GGA-PBEsol predicts that TiSi6C7 in R3m has a harmonic mean of the directional hole effective masses of 0.813 m0.

GGA-PBE predicts that Al3NSb2 in #119 has a theoretical density of 4.339 g cm⁻³, a mean nearest-neighbour (NN) spacing of 2.351 Å, a cell parameter a of 3.966 Å, a c of 16.48 Å and a ⟨d⟩ from the Sb site to its 4 NNs of 2.624 Å.